First-principles data

Crystal & Symmetry & System & Functional & Remark & Surface energy σ [J/m2] \\
\hline
tetragonal tin monophosphide & - & (2 1 1) surface & r2SCAN+rVV10 & - & 0.72 \\
antifluorite potassium hexachloropalladate(IV) & - & (3 3 1) surface & r2SCAN+rVV10 & - & 0.22 \\
CaPdH & P4/mmm, No. 123 & (1 1 0) surface & DFT (r2SCAN) & - & 0.73 \\
Pt2CuGa & P4/mmm, No. 123 & (1 0 1) surface & DFT (r2SCAN) & - & 1.73 \\
BaAl2Ge2 & Pnma, No. 62 & (0 0 1) surface & DFT (r2SCAN) & - & 0.77 \\
KRh2Pb2 & I4/mmm & (001) surface, another cut & DFT (PBE) & - & 0.40 \\
Cd2OCl2 & P-3m1 & (0001) surface & r2SCAN+rVV10 & - & 0.12 \\
LuAuSn & F-43m, No. 216 & (1 1 0) surface & r2SCAN+rVV10 & - & 1.61 \\
C14 CeOs2 & P63/mmc, No. 194 & (10-12) surface & DFT (PBE) & - & 1.81 \\
TlCaI3 & Cmcm, No. 63 & (0 1 0) surface & r2SCAN+rVV10 & - & 0.23 \\
Ce(NH2)N & P21/m, No. 11 & (2 0 -1) surface & r2SCAN+rVV10 & perhaps lowered by a distortion & 0.56 \\
CeIr3 & Pm-3m & (110) surface & DFT (PBE) & - & 2.11 \\